BF3 on amorphous SiO2 with 4.1 Si-CH3 groups/nm², coverage 0.69 per nm², reacted: split into BCH3F2 (with CH3 from the surface, unbound) and F (on Si), 1 B-F bond opened / ωB97M-V//r2SCAN+rVV10 (remark: not checked against measurements; one small patch, and a learned potential made the glass; other products may be lower) / reactive adsorption energy E_ads vs. gas-phase adsorbate (more negative = stronger binding): -0.85 eV
hexafluorobutadiene adsorbed on Si(100)-(2×1), with one H on each dimer atom, coverage 0.85 per nm², reacted: split into C4F5 (on Si) and F (on Si), 1 C-F bond opened / r2SCAN+rVV10 (remark: not checked against measurements; other products may be lower) / reactive adsorption energy E_ads vs. gas-phase adsorbate (more negative = stronger binding): -2.51 eV